First-principles data

According to r2SCAN, O on the N site (next to 2 Ti and 4 Zr) in Hf1 N6 Ti1 Zr4 in #6 (substituted fraction x = 1/12) has a N(E) within ~0.4 eV of EF of 0.344 states/eV per atom.
According to HSE12s, Sb substituting for P in Ti4CP2N in P-3m1 (1 in 8) has a N(E) within ~0.4 eV of EF of 0.326 states/eV per atom.
According to r2SCAN, In substituting for Ga (12-fold site) in Y7Ga3N2 in P2/m (1 in 6) has a N(E) within ~0.4 eV of EF of 0.387 states/eV per atom.
At the SCAN0 level, O4 S1 Se3 Te4 in #8 (remark: doubtful: it includes the strain energy of another functional's geometry) shows a TeOSe–TeOS mixing energy (P21/m endmembers as reference) of 0.721 meV atom⁻¹.